Relaxed structures from a DFT study of these cases:
- an As dangling bond (backed by three Ga) with added Cl near the interface of HfO2 on GaAs(110)
- an As dangling bond (backed by three Ga) near the interface of HfO2 on GaAs(110)

They can include metastable forms and reference structures, such as a clean host or a free molecule. Learned potentials proposed many of the starting structures, and made any amorphous part.

A periodic cell (As48ClGa48H3Hf39O78, charge -1, net moment 1 μB), relaxed in r2SCAN:
217
Lattice="11.3358 0 0 0 12.0234 0 -0.0142 0.5917 27.5038" pbc="T T T"
As 7.062 0.12 0.033
Ga 8.209 2.28 0.114
As 1.283 0.136 0.316
As 6.909 4.379 0.297
Ga 2.857 2.069 0.456
As 1.346 4.051 0.455
Ga 8.704 10.358 0.492
Ga 8.515 6.171 0.631
Ga 2.671 10.164 0.564
As 1.301 8.094 0.727
As 7.346 8.294 0.667
Ga 2.635 6.049 0.805
Ga 5.862 0.194 2.221
As 9.828 2.181 2.206
Ga 0.034 0.235 2.402
As 4.319 2.129 2.438
Ga 5.679 4.185 2.421
As 4.321 10.247 2.373
Ga 11.326 4.086 2.466
As 4.325 6.209 2.515
Ga 5.702 8.236 2.474
As 9.97 6.142 2.574
As 9.972 10.249 2.582
Ga 11.272 8.203 2.702
Ga 8.53 2.162 4.312
As 1.442 0.214 4.437
As 7.092 0.175 4.374
As 1.475 4.157 4.425
As 7.094 4.155 4.433
Ga 2.883 10.243 4.402
Ga 2.93 2.164 4.454
Ga 2.867 6.191 4.496
Ga 8.486 6.163 4.507
As 7.114 8.202 4.492
Ga 8.509 10.226 4.521
As 1.48 8.213 4.566
Ga 5.7 0.178 6.389
As 9.937 2.186 6.351
Ga 0.037 4.179 6.407
As 4.262 10.213 6.437
Ga 0.032 0.194 6.461
As 4.283 2.172 6.487
Ga 5.695 4.174 6.453
As 4.289 6.187 6.494
As 9.946 6.187 6.473
Ga 0.029 8.198 6.539
Ga 5.683 8.21 6.476
As 9.956 10.204 6.504
Ga 8.523 2.186 8.365
As 1.465 4.193 8.393
As 7.122 12.189 8.384
As 1.418 0.186 8.5
Ga 2.854 2.171 8.482
As 7.099 4.184 8.46
Ga 2.877 6.196 8.505
Ga 8.518 6.192 8.468
As 1.455 8.189 8.524
As 7.103 8.209 8.477
Ga 2.845 10.217 8.455
Ga 8.552 10.194 8.513
As 9.979 2.207 10.345
Ga 0.067 4.203 10.376
Ga 5.682 12.196 10.362
As 4.245 2.16 10.495
Ga 5.638 4.182 10.451
As 4.268 6.213 10.528
As 9.935 6.178 10.461
Ga 0.058 8.149 10.544
Ga 5.654 8.24 10.462
As 4.206 10.223 10.479
As 9.999 10.167 10.522
Ga 0.029 12.213 10.554
As 7.275 12.192 12.233
Ga 8.5 2.283 12.265
As 1.526 4.176 12.336
As 7.032 4.198 12.448
Ga 8.388 6.219 12.369
As 7.029 8.237 12.462
Ga 8.574 10.131 12.513
Ga 2.739 10.213 12.507
Ga 2.912 2.136 12.595
As 1.454 8.119 12.582
Ga 2.974 6.151 12.657
As 1.367 12.236 12.651
Ga 5.665 12.111 13.959
As 10.023 2.342 14.209
Ga 11.326 4.504 14.154
As 9.669 6.243 14.416
Ga 11.172 8.2 14.434
As 4.154 10.231 14.421
Ga 5.685 4.168 14.534
Ga 5.647 8.248 14.515
As 4.332 2.074 14.582
Ga 11.119 12.228 14.645
As 9.786 10.196 14.689
As 4.293 6.192 14.751
H 8.97 2.409 15.295
O 1.177 5.081 15.407
O 6.475 11.68 15.614
H 6.605 8.472 15.726
O 7.013 4.128 15.952
O 0.395 8.029 16.323
O 0.074 0.716 16.519
Hf 4.361 11.92 16.649
Hf 8.318 5.628 16.741
Hf 1.561 6.263 16.834
O 8.653 7.897 17.212
O 9.057 3.829 17.302
O 6.51 6.296 17.436
Hf 10.232 9.066 17.36
Hf 7.234 11.628 17.404
O 3.07 1.19 17.479
O 5.838 1.205 17.48
O 2.72 10.75 17.499
Hf 6.909 2.876 17.622
O 3.215 7.493 17.642
O 8.511 1.328 17.669
Hf 10.378 2.343 17.661
O 2.877 4.923 17.712
O 5.362 10.523 17.802
O 8.978 10.667 17.819
O 5.078 3.794 17.854
O 0.217 5.525 18.026
Hf 4.622 5.947 18.046
Hf 1.28 12.192 18.076
O 1.069 2.472 18.2
Hf 3.197 3.023 18.393
Hf 3.683 9.291 18.517
O 8.723 5.96 18.73
O 0.048 10.432 18.707
Hf 7.396 7.567 18.939
O 10.793 0.936 19.136
O 10.635 7.944 19.065
O 5.257 7.772 19.234
O 7.256 11.798 19.496
Hf 10.551 5.936 19.635
Hf 9.327 11.681 19.632
O 7.141 3.224 19.657
O 10.406 3.452 19.663
O 2.145 9.071 19.887
O 7.673 9.274 19.87
O 1.916 0.695 19.99
O 4.323 2.156 20.038
O 4.885 5.237 20
O 2.237 3.762 20.053
O 4.189 10.374 20.248
Hf 0.153 9.155 20.419
Hf 0.711 2.422 20.453
Hf 6.268 10.48 20.659
O 7.219 6.74 20.779
Hf 8.765 3.377 20.928
O 8.931 1.252 20.984
Hf 5.509 3.457 20.977
O 0.669 6.387 21.034
O 10.112 10.601 21.124
O 9.419 5.266 21.205
Hf 3.471 0.583 21.256
Hf 5.255 6.812 21.309
O 3.279 7.066 21.44
Hf 2.267 5.176 21.562
O 5.411 12.135 21.603
O 10.074 8.066 21.698
Hf 3.136 9.169 21.79
O 5.311 8.824 21.894
O 0.153 1.305 22.102
O 0.884 3.71 22.12
O 7.206 4.315 22.113
O 4.104 4.289 22.261
O 1.15 8.909 22.255
O 7.515 10.866 22.307
O 2.9 1.878 22.594
Hf 8.185 6.216 22.554
O 2.95 11.081 22.563
O 5.914 2.314 22.729
Hf 9.169 9.582 22.809
Hf 9.661 0.899 22.888
O 9.313 3.005 22.859
Hf 0.203 7.252 23.075
O 7.75 8.149 23.103
O 5.853 6.508 23.217
O 1.776 5.89 23.388
Hf 6.231 12.268 23.411
O 9.995 6.041 23.608
Hf 0.918 2.444 23.771
O 10.135 11.166 23.786
O 3.506 8.738 23.923
O 7.902 1.142 24.048
Hf 4.215 3.052 23.985
Hf 7.583 3.177 24.018
Hf 5.931 8.699 23.964
O 5.262 10.628 24.064
O 10.281 8.583 24.192
O 4.58 0.988 24.537
O 7.81 5.326 24.479
O 10.677 1.487 24.642
Hf 3.371 11.429 24.552
O 1.687 12.529 24.667
O 2.411 3.239 24.85
O 3.998 5.057 24.807
O 0.169 4.244 24.924
O 5.915 3.551 25.031
Hf 5.809 5.716 25.198
O 0.891 7.288 25.19
Cl 7.75 10.011 25.18
Hf 2.028 5.276 25.302
O 0.981 9.903 25.326
Hf 9.796 5.109 25.381
Hf 11.312 11.707 25.409
O 5.714 7.646 25.596
Hf 2.574 8.548 25.647
O 8.805 3.383 25.802
Hf 10.739 8.613 26.095
O 3.424 10.337 26.3
O 3.125 6.785 26.442
O 9.75 6.803 26.578
O 10.139 10.492 26.715
H 3.902 2.664 26.81

A periodic cell (As48ClGa48H3Hf39O78), relaxed in HSE06:
217
Lattice="11.3358 0 0 0 12.0234 0 -0.0142 0.5917 27.5038" pbc="T T T"
As 7.116 0.091 0.036
Ga 8.232 2.274 0.109
As 1.274 0.132 0.291
As 6.925 4.38 0.286
Ga 2.861 2.052 0.437
As 1.305 3.996 0.447
Ga 2.642 10.154 0.545
Ga 8.871 10.473 0.582
Ga 8.595 6.103 0.652
As 1.278 8.078 0.718
As 7.531 8.344 0.742
Ga 2.57 6.001 0.802
Ga 5.887 0.197 2.209
As 9.828 2.172 2.21
As 4.298 10.279 2.343
Ga 0.093 0.277 2.416
As 4.331 2.121 2.42
Ga 5.694 4.172 2.41
Ga 5.594 8.24 2.399
Ga 0.006 4.054 2.488
As 4.302 6.177 2.473
As 10.009 6.123 2.604
Ga 11.3 8.194 2.723
As 10.073 10.284 2.654
Ga 8.536 2.154 4.315
As 1.478 0.233 4.445
As 7.095 0.171 4.366
As 1.501 4.146 4.426
As 7.097 4.146 4.425
As 7.137 8.199 4.362
Ga 2.891 10.247 4.402
Ga 2.973 2.168 4.462
Ga 8.493 6.145 4.504
Ga 2.883 6.182 4.493
Ga 8.522 10.236 4.52
As 1.509 8.207 4.572
As 9.947 2.184 6.344
Ga 5.714 0.174 6.39
Ga 0.048 4.177 6.402
Ga 5.7 8.208 6.404
As 4.281 10.21 6.42
Ga 0.041 0.194 6.455
As 4.309 2.171 6.495
Ga 5.716 4.17 6.457
As 4.314 6.183 6.476
As 9.955 6.185 6.465
Ga 0.04 8.195 6.537
As 9.966 10.2 6.5
Ga 8.538 2.184 8.364
As 1.48 4.194 8.383
As 7.117 8.207 8.421
Ga 2.858 10.212 8.443
As 7.139 12.186 8.378
Ga 2.862 2.168 8.479
As 7.117 4.182 8.46
Ga 2.893 6.197 8.493
Ga 8.531 6.191 8.463
As 1.468 8.185 8.516
Ga 8.566 10.19 8.512
As 1.429 12.204 8.489
As 9.999 2.207 10.337
Ga 0.083 4.206 10.37
Ga 5.645 4.179 10.447
Ga 5.664 8.239 10.419
Ga 5.692 12.194 10.351
As 4.254 2.157 10.49
As 4.281 6.212 10.516
As 9.949 6.178 10.455
Ga 0.073 8.145 10.539
As 4.217 10.222 10.466
As 10.016 10.161 10.515
Ga 0.041 12.209 10.548
As 7.3 12.188 12.208
Ga 8.511 2.286 12.252
As 1.539 4.178 12.333
As 7.039 4.196 12.444
Ga 8.396 6.217 12.358
As 7.037 8.234 12.425
Ga 8.585 10.122 12.501
Ga 2.752 10.212 12.499
Ga 2.917 2.133 12.588
Ga 2.988 6.151 12.649
As 1.468 8.117 12.575
As 1.375 12.233 12.647
Ga 5.695 12.106 13.936
As 10.03 2.35 14.198
Ga 0.002 4.511 14.153
As 9.674 6.247 14.41
Ga 11.188 8.199 14.426
As 4.18 10.233 14.405
Ga 5.695 4.166 14.535
Ga 5.663 8.243 14.487
As 4.357 2.062 14.561
Ga 11.124 12.237 14.635
As 4.303 6.191 14.746
As 9.802 10.195 14.678
H 8.983 2.416 15.291
O 1.164 5.074 15.431
O 6.482 11.699 15.607
H 6.65 8.453 15.684
O 7.008 4.134 15.97
O 0.4 8.028 16.318
O 0.07 0.738 16.515
Hf 4.361 11.946 16.619
Hf 8.315 5.624 16.742
Hf 1.565 6.267 16.837
O 8.65 7.895 17.22
O 9.043 3.82 17.312
Hf 10.228 9.068 17.338
O 6.52 6.306 17.449
Hf 7.214 11.613 17.4
O 3.068 1.213 17.459
O 5.846 1.201 17.481
O 2.731 10.775 17.486
Hf 6.913 2.873 17.635
O 3.236 7.496 17.643
O 8.521 1.313 17.717
Hf 10.376 2.341 17.66
O 2.89 4.929 17.709
O 5.358 10.519 17.758
O 8.958 10.652 17.818
O 5.087 3.796 17.876
Hf 4.631 5.949 18.039
O 0.234 5.55 18.056
Hf 1.289 12.212 18.059
O 1.069 2.475 18.208
Hf 3.197 3.034 18.391
Hf 3.699 9.31 18.484
O 8.719 5.959 18.738
O 0.045 10.437 18.674
Hf 7.415 7.568 18.942
O 10.81 0.945 19.135
O 10.635 7.95 19.056
O 5.272 7.765 19.248
O 7.245 11.766 19.501
Hf 10.544 5.943 19.649
Hf 9.319 11.708 19.598
O 7.143 3.227 19.67
O 10.406 3.46 19.674
O 2.147 9.095 19.866
O 7.681 9.257 19.921
O 1.929 0.694 19.98
O 4.329 2.161 20.044
O 4.885 5.245 20.008
O 2.236 3.761 20.053
O 4.224 10.341 20.224
Hf 0.71 2.416 20.44
Hf 0.157 9.174 20.377
Hf 6.28 10.466 20.689
O 7.227 6.773 20.812
Hf 8.766 3.388 20.935
O 8.921 1.25 20.978
Hf 5.511 3.468 20.979
O 0.664 6.371 21.05
O 10.113 10.611 21.088
Hf 3.483 0.601 21.241
O 9.396 5.279 21.224
Hf 5.252 6.824 21.284
O 3.279 7.069 21.458
Hf 2.263 5.161 21.571
O 5.413 12.113 21.606
O 10.063 8.054 21.668
Hf 3.118 9.168 21.754
O 5.282 8.826 21.932
O 0.137 1.286 22.084
O 0.889 3.691 22.118
O 7.205 4.316 22.125
O 1.132 8.916 22.227
O 4.092 4.269 22.263
O 7.523 10.862 22.371
O 3.009 11.076 22.534
O 2.877 1.871 22.585
Hf 8.159 6.241 22.578
O 5.904 2.313 22.722
Hf 9.181 9.569 22.731
Hf 9.643 0.886 22.877
O 9.297 2.98 22.86
Hf 0.19 7.25 23.057
O 5.873 6.498 23.203
O 7.724 8.228 23.233
O 1.766 5.895 23.39
Hf 6.225 12.283 23.406
O 9.971 6.062 23.617
Hf 0.932 2.398 23.74
O 10.022 11.137 23.811
O 3.479 8.868 23.938
Hf 4.196 3.016 23.977
Hf 7.579 3.174 24.017
Hf 5.823 8.64 23.991
O 7.888 1.135 24.056
O 10.237 8.601 24.169
O 5.428 10.613 24.211
O 4.559 0.943 24.497
O 7.799 5.311 24.486
Hf 3.394 11.341 24.533
O 10.697 1.445 24.613
O 1.709 12.441 24.65
O 2.393 3.196 24.85
O 3.972 5.007 24.8
O 0.155 4.224 24.896
O 5.9 3.519 25.025
Hf 5.774 5.661 25.184
O 0.848 7.288 25.165
Hf 1.995 5.23 25.287
O 0.957 9.861 25.327
Hf 9.796 5.094 25.37
Hf 11.315 11.676 25.39
O 5.413 7.551 25.563
Hf 2.547 8.51 25.665
O 8.807 3.372 25.796
Cl 7.547 9.356 25.932
Hf 10.71 8.601 26.068
O 3.401 10.297 26.31
O 3.015 6.72 26.437
O 9.762 6.771 26.587
O 10.143 10.502 26.707
H 3.919 2.656 26.797

A periodic cell (As48ClGa48H3Hf39O78, charge -1, net moment 1 μB), relaxed in HSE06:
217
Lattice="11.3358 0 0 0 12.0234 0 -0.0142 0.5917 27.5038" pbc="T T T"
As 7.066 0.107 0.033
Ga 8.213 2.269 0.111
As 1.282 0.124 0.318
As 6.913 4.367 0.293
Ga 2.859 2.054 0.455
As 1.351 4.035 0.457
Ga 8.717 10.356 0.487
Ga 8.524 6.154 0.628
Ga 2.671 10.153 0.561
As 1.301 8.081 0.729
As 7.361 8.286 0.682
Ga 2.637 6.035 0.8
Ga 5.867 0.183 2.218
As 9.827 2.17 2.202
Ga 0.034 0.226 2.404
As 4.323 2.116 2.437
Ga 5.681 4.173 2.417
As 4.321 10.239 2.372
Ga 11.328 4.074 2.466
As 4.327 6.197 2.513
Ga 5.699 8.227 2.479
As 9.974 6.13 2.574
As 9.973 10.24 2.582
Ga 11.271 8.194 2.706
Ga 8.532 2.152 4.309
As 1.444 0.205 4.437
As 7.093 0.165 4.372
As 1.478 4.146 4.423
As 7.095 4.144 4.431
Ga 2.885 10.235 4.4
Ga 2.934 2.154 4.453
Ga 2.869 6.179 4.493
Ga 8.486 6.153 4.506
As 7.115 8.192 4.491
Ga 8.509 10.216 4.521
As 1.484 8.203 4.565
As 9.939 2.177 6.348
Ga 5.702 0.168 6.388
Ga 0.039 4.17 6.405
As 4.264 10.204 6.436
Ga 0.034 0.185 6.46
As 4.286 2.163 6.488
Ga 5.698 4.165 6.452
As 4.292 6.177 6.492
As 9.949 6.177 6.471
Ga 0.032 8.189 6.538
Ga 5.685 8.201 6.476
As 9.959 10.195 6.503
Ga 8.526 2.178 8.362
As 1.469 4.184 8.391
As 7.125 12.18 8.383
Ga 2.856 2.161 8.483
As 7.102 4.175 8.46
Ga 2.88 6.187 8.503
Ga 8.521 6.184 8.466
As 1.458 8.18 8.523
As 7.106 8.201 8.476
Ga 2.847 10.21 8.453
Ga 8.556 10.185 8.514
As 1.418 12.201 8.501
As 9.984 2.2 10.342
Ga 0.072 4.196 10.375
Ga 5.686 12.187 10.361
As 4.249 2.151 10.495
Ga 5.64 4.174 10.451
As 4.272 6.206 10.526
As 9.94 6.17 10.46
Ga 0.063 8.14 10.543
Ga 5.657 8.234 10.459
As 4.207 10.216 10.48
As 10.005 10.157 10.521
Ga 0.032 12.205 10.556
As 7.289 12.183 12.224
Ga 8.503 2.279 12.26
As 1.534 4.169 12.333
Ga 8.39 6.212 12.366
As 7.032 4.192 12.45
As 7.032 8.23 12.46
Ga 8.581 10.12 12.512
Ga 2.741 10.207 12.507
Ga 2.915 2.127 12.595
As 1.459 8.111 12.581
Ga 2.98 6.144 12.653
As 1.367 12.23 12.655
Ga 5.683 12.099 13.954
As 10.028 2.345 14.202
Ga 0.001 4.503 14.153
As 9.676 6.24 14.41
Ga 11.183 8.197 14.436
As 4.164 10.228 14.416
Ga 5.689 4.159 14.541
Ga 5.648 8.241 14.512
As 4.347 2.058 14.572
Ga 11.123 12.231 14.647
As 4.293 6.184 14.748
As 9.797 10.193 14.685
H 8.983 2.42 15.293
O 1.171 5.075 15.419
O 6.465 11.676 15.622
H 6.614 8.454 15.724
O 7.009 4.122 15.962
O 0.397 8.027 16.323
O 0.077 0.725 16.517
Hf 4.362 11.924 16.645
Hf 8.318 5.618 16.741
Hf 1.57 6.261 16.834
O 8.654 7.886 17.211
O 9.05 3.817 17.304
O 6.515 6.287 17.443
Hf 10.228 9.058 17.36
Hf 7.227 11.616 17.411
O 3.069 1.196 17.471
O 5.843 1.196 17.484
O 2.725 10.758 17.502
Hf 6.911 2.867 17.631
O 3.223 7.488 17.646
O 8.513 1.318 17.681
Hf 10.377 2.336 17.666
O 2.888 4.92 17.706
O 5.356 10.521 17.797
O 8.972 10.655 17.817
O 5.083 3.788 17.87
O 0.235 5.54 18.042
Hf 4.626 5.94 18.05
Hf 1.286 12.202 18.074
O 1.07 2.466 18.205
Hf 3.197 3.023 18.395
Hf 3.682 9.292 18.515
O 8.731 5.954 18.722
O 0.037 10.434 18.705
Hf 7.401 7.553 18.935
O 10.804 0.934 19.133
O 10.634 7.946 19.069
O 5.259 7.757 19.235
O 7.264 11.78 19.499
Hf 10.554 5.939 19.638
Hf 9.334 11.682 19.622
O 7.142 3.213 19.663
O 10.407 3.443 19.662
O 2.145 9.08 19.887
O 7.655 9.259 19.865
O 1.925 0.699 19.987
O 4.321 2.157 20.043
O 2.234 3.763 20.05
O 4.88 5.234 20.008
O 4.201 10.355 20.245
Hf 0.714 2.42 20.449
Hf 0.152 9.16 20.418
Hf 6.272 10.469 20.667
O 7.219 6.726 20.776
Hf 8.767 3.37 20.927
O 8.942 1.245 20.983
Hf 5.508 3.457 20.98
O 0.669 6.37 21.041
O 10.103 10.597 21.119
O 9.413 5.259 21.2
Hf 3.477 0.585 21.257
Hf 5.259 6.819 21.3
O 3.284 7.063 21.445
Hf 2.272 5.167 21.569
O 5.413 12.128 21.599
O 10.086 8.069 21.694
Hf 3.133 9.164 21.791
O 5.306 8.82 21.903
O 0.157 1.304 22.098
O 0.9 3.696 22.121
O 7.208 4.299 22.111
O 1.151 8.903 22.247
O 4.103 4.273 22.265
O 7.509 10.85 22.317
O 2.9 1.869 22.601
Hf 8.18 6.204 22.552
O 2.961 11.079 22.551
O 5.912 2.309 22.732
Hf 9.172 9.575 22.81
Hf 9.668 0.898 22.888
O 9.307 2.995 22.857
Hf 0.202 7.245 23.068
O 7.755 8.141 23.095
O 5.864 6.502 23.208
O 1.777 5.89 23.389
Hf 6.231 12.264 23.406
O 9.988 6.04 23.605
Hf 0.938 2.423 23.765
O 10.13 11.163 23.784
O 3.491 8.777 23.933
O 7.903 1.134 24.04
Hf 4.218 3.038 23.988
Hf 7.585 3.168 24.018
Hf 5.943 8.691 23.962
O 5.285 10.623 24.077
O 10.286 8.576 24.185
O 4.582 0.97 24.526
O 7.811 5.31 24.472
Hf 3.382 11.4 24.544
O 10.693 1.475 24.633
O 1.695 12.501 24.668
O 3.999 5.044 24.807
O 2.413 3.231 24.851
O 0.174 4.244 24.924
O 5.917 3.546 25.026
Hf 5.808 5.704 25.187
O 0.886 7.282 25.188
Cl 7.764 9.969 25.195
Hf 2.027 5.264 25.298
O 0.971 9.887 25.335
Hf 9.799 5.102 25.373
Hf 11.317 11.696 25.406
O 5.714 7.631 25.583
Hf 2.562 8.541 25.654
O 8.808 3.38 25.802
Hf 10.735 8.603 26.088
O 3.416 10.327 26.302
O 3.115 6.775 26.437
O 9.749 6.79 26.575
O 10.143 10.485 26.712
H 3.91 2.641 26.81

A periodic cell (As48ClGa48H3Hf39O78, charge -2), relaxed in HSE06:
217
Lattice="11.3358 0 0 0 12.0234 0 -0.0142 0.5917 27.5038" pbc="T T T"
As 7.092 0.087 0.065
Ga 8.184 2.271 0.13
As 1.302 0.111 0.328
As 6.934 4.403 0.298
As 7.123 8.287 0.374
Ga 2.871 2.05 0.468
As 1.381 4.043 0.479
Ga 8.631 10.201 0.549
Ga 2.716 10.152 0.577
Ga 8.455 6.305 0.657
As 1.331 8.085 0.74
Ga 2.676 6.039 0.826
Ga 5.87 0.173 2.219
As 9.844 2.174 2.207
Ga 0.04 0.22 2.409
As 4.342 2.119 2.444
Ga 5.682 4.191 2.405
Ga 5.862 8.233 2.421
As 4.368 10.205 2.387
Ga 11.327 4.091 2.47
As 4.375 6.241 2.528
As 9.976 6.142 2.555
As 9.989 10.243 2.579
Ga 11.28 8.197 2.715
Ga 8.544 2.154 4.307
As 1.467 0.204 4.438
As 7.114 0.162 4.376
As 1.496 4.156 4.422
As 7.114 4.152 4.423
Ga 2.914 10.232 4.391
Ga 2.946 2.16 4.451
Ga 2.9 6.186 4.486
Ga 8.514 6.164 4.502
As 7.138 8.194 4.516
Ga 8.536 10.209 4.522
As 1.507 8.205 4.569
As 9.959 2.179 6.35
Ga 5.723 0.169 6.384
Ga 0.061 4.173 6.403
Ga 5.72 4.169 6.443
As 4.284 10.204 6.44
Ga 0.057 0.187 6.458
As 4.307 2.166 6.487
As 4.313 6.181 6.499
As 9.97 6.177 6.477
Ga 0.052 8.191 6.536
Ga 5.711 8.203 6.482
As 9.981 10.199 6.512
Ga 8.545 2.179 8.36
As 1.488 4.184 8.396
As 7.143 12.181 8.387
Ga 2.879 2.163 8.479
As 7.12 4.177 8.461
Ga 2.9 6.188 8.504
Ga 8.54 6.186 8.465
As 1.477 8.181 8.528
As 7.124 8.203 8.491
Ga 2.868 10.21 8.452
Ga 8.576 10.186 8.515
As 1.439 12.203 8.505
As 9.999 2.199 10.345
Ga 0.088 4.196 10.375
Ga 5.658 4.176 10.449
Ga 5.703 12.187 10.362
As 4.266 2.152 10.498
As 4.287 6.207 10.534
As 9.955 6.17 10.465
Ga 0.08 8.14 10.545
Ga 5.676 8.234 10.468
As 4.223 10.216 10.485
As 10.021 10.158 10.528
Ga 0.05 12.205 10.556
As 7.3 12.182 12.232
Ga 8.518 2.278 12.262
As 1.548 4.168 12.336
Ga 8.405 6.211 12.369
As 7.047 4.19 12.451
As 7.046 8.23 12.473
Ga 8.595 10.12 12.516
Ga 2.753 10.205 12.506
Ga 2.93 2.126 12.593
As 1.47 8.109 12.589
Ga 2.996 6.143 12.66
As 1.38 12.23 12.659
Ga 5.687 12.096 13.957
As 10.041 2.345 14.205
Ga 0.015 4.503 14.155
As 9.687 6.236 14.416
Ga 11.19 8.195 14.442
As 4.17 10.225 14.42
Ga 5.701 4.153 14.54
Ga 5.659 8.24 14.522
As 4.354 2.055 14.574
As 9.808 10.192 14.69
Ga 11.134 12.23 14.65
As 4.31 6.178 14.756
H 8.997 2.421 15.297
O 1.185 5.081 15.418
O 6.467 11.669 15.623
H 6.612 8.462 15.742
O 7.016 4.114 15.962
O 0.395 8.027 16.332
O 0.076 0.72 16.521
Hf 8.321 5.615 16.744
Hf 4.358 11.92 16.653
Hf 1.56 6.259 16.847
O 8.651 7.881 17.207
O 9.054 3.817 17.307
O 6.512 6.278 17.434
Hf 10.224 9.058 17.367
Hf 7.23 11.617 17.41
O 3.061 1.191 17.475
O 5.836 1.193 17.481
O 2.72 10.752 17.501
Hf 6.902 2.864 17.633
O 3.21 7.482 17.638
O 8.502 1.322 17.665
Hf 10.373 2.332 17.673
O 2.873 4.918 17.721
O 5.351 10.522 17.805
O 8.975 10.662 17.821
O 5.068 3.781 17.85
O 0.213 5.535 18.038
Hf 4.62 5.932 18.04
Hf 1.277 12.191 18.081
O 1.061 2.462 18.21
Hf 3.186 3.017 18.405
Hf 3.669 9.283 18.519
O 8.719 5.949 18.725
O 0.045 10.419 18.702
Hf 7.388 7.55 18.93
O 10.789 0.923 19.134
O 10.614 7.938 19.074
O 5.246 7.747 19.218
O 7.253 11.797 19.491
Hf 10.541 5.93 19.645
Hf 9.316 11.679 19.641
O 7.133 3.205 19.663
O 10.399 3.439 19.669
O 7.635 9.27 19.827
O 2.134 9.061 19.884
O 1.911 0.699 19.989
O 4.31 2.154 20.038
O 4.891 5.221 19.993
O 2.22 3.76 20.059
O 4.178 10.356 20.242
Hf 0.141 9.145 20.425
Hf 0.704 2.416 20.464
Hf 6.254 10.476 20.646
O 7.215 6.742 20.775
Hf 8.755 3.369 20.937
O 8.937 1.245 20.988
Hf 5.5 3.443 20.992
O 0.655 6.371 21.039
O 10.101 10.585 21.116
O 9.4 5.259 21.204
Hf 3.462 0.579 21.264
Hf 5.248 6.801 21.291
O 3.274 7.051 21.438
Hf 2.251 5.167 21.582
O 5.397 12.124 21.599
O 10.071 8.067 21.71
Hf 3.119 9.158 21.795
O 5.297 8.809 21.876
O 0.145 1.306 22.11
O 0.88 3.694 22.13
O 7.199 4.293 22.11
O 1.137 8.893 22.244
O 4.092 4.272 22.257
O 7.508 10.858 22.261
O 2.914 11.078 22.539
O 2.889 1.87 22.599
Hf 8.164 6.208 22.561
O 5.895 2.299 22.732
Hf 9.163 9.581 22.824
Hf 9.656 0.901 22.903
O 9.3 2.998 22.862
Hf 0.184 7.25 23.092
O 7.748 8.143 23.113
O 5.869 6.485 23.183
O 1.752 5.883 23.394
Hf 6.22 12.244 23.413
O 9.971 6.043 23.618
Hf 0.909 2.426 23.787
O 10.144 11.165 23.773
Hf 5.919 8.7 23.929
O 3.458 8.756 23.908
O 7.89 1.139 24.031
Hf 4.202 3.033 23.989
Hf 7.579 3.169 24.035
O 5.213 10.612 24.009
O 10.274 8.585 24.21
O 4.567 0.962 24.525
O 7.792 5.318 24.478
Hf 3.342 11.407 24.541
O 10.669 1.472 24.651
O 1.668 12.52 24.666
O 3.983 5.04 24.797
O 2.395 3.234 24.851
O 5.901 3.545 25.02
O 0.151 4.256 24.955
Cl 7.711 10.134 25.064
Hf 5.788 5.704 25.192
O 0.899 7.29 25.189
Hf 2.014 5.267 25.314
O 0.994 9.901 25.335
Hf 9.77 5.119 25.4
Hf 11.298 11.679 25.427
O 5.619 7.633 25.515
Hf 2.584 8.538 25.664
O 8.786 3.382 25.8
Hf 10.752 8.591 26.119
O 3.43 10.334 26.291
O 3.113 6.763 26.444
O 9.754 6.805 26.583
O 10.127 10.451 26.701
H 3.91 2.646 26.809
